Calculated properties

LAK on r2SCAN geometries run on amorphous InGaZnO4 of low density (4.75 g/cm³), 96 O atoms, defect-free, quenched sample 6 (remark: such values missed their lab check; a learned potential made the glass) finished: mean absolute C_Q(¹⁷O) (all sites) = 4.00 MHz, mean absolute ¹⁷O quadrupolar coupling constant C_Q over the 70 sites coordinated by 3 metal atoms = 4.59 MHz, mean absolute ¹⁷O quadrupolar coupling constant C_Q over the 26 sites coordinated by 4 metal atoms = 2.41 MHz